DFT results

crystal & symmetry & method & mean electron effective mass [m_e] \\
\hline
HfGeO4 & I41/amd & r2SCAN+D3(BJ) & 0.47 \\
AgRhS$_{2}$ (silver rhodium sulfide) & P$\bar{3}$m1 & r2SCAN & 0.24 \\